[LAK on r2SCAN geometries] a-InGaZnO4 obtained at a quenching rate of 3 K ps⁻¹, In atom (bonded to 5 O; 3.18 Å from the defect) at an O vacancy holding one H (charge -1; as H on metal; the missing O was bonded to 2 In and 1 Ga; nearest metals Ga at 1.7 Å, In at 1.8 Å, In at 2.2 Å, Ga at 3.3 Å and Zn at 3.5 Å) (remark: such values missed their lab check, which had only other elements; a learned potential made the glass; it may ionize in a larger cell; metals trap two of the electrons, and in HSE06 such forms are almost never as stable as charge +1): ¹¹⁵In quadrupolar coupling constant C_Q = -272 MHz